compound  symmetry  case  functional  remark  binding energy to the dislocation (positive if they attract, charge +1) [eV]
elemental silicon  Fd3̄m  interstitial H at the 90° Shockley partial, Burgers vector 1/6⟨112⟩, line along ⟨110⟩, glide plane (111), core structure: glide set, with the double-period reconstruction, one defect per 15.4 Å of line  dielectric-dependent r2SCAN hybrid on r2SCAN geometries  the same calculation in r2SCAN missed its lab check  0.43